First-principles data

bare W(110) surface, surface W atom (bonded to 10 W, and to 2 C of the adsorbate; 0.2 Å above the adsorbate-free surface's top heavy atom; one of 2 alike) beside intact adsorbed MgCp2, θ = 0.88 nm⁻² by r2SCAN on r2SCAN+rVV10 geometries (remark: partly dissociated, with a bond stretched by over 18%) => ground-state Bader charge of W 0.32 e, Bader charge of W with the core hole (hole charge included) -0.27 e